DFT results

BiPdSe (#216); r2SCAN, with independent particles; imaginary part of the film's refractive index at 193 nm: 1.98; refractive index n of the film at 193 nm: 1.38; absorber thickness for OD = 3 at λ = 193 nm: 55 nm
Tb2Mo2C3 (#12); r2SCAN, with independent particles; imaginary part of the film's refractive index at 193 nm: 2.01; refractive index n of the film at 193 nm: 1.68; absorber thickness for OD = 3 at λ = 193 nm: 53 nm
CuPdF4 (#14); r2SCAN with the gap of HSE06, with independent particles; imaginary part of the film's refractive index at 193 nm: 0.18; refractive index n of the film at 193 nm: 1.50
Dy6TlSi2 (#71); r2SCAN, with independent particles; imaginary part of the film's refractive index at 193 nm: 2.02; refractive index n of the film at 193 nm: 1.32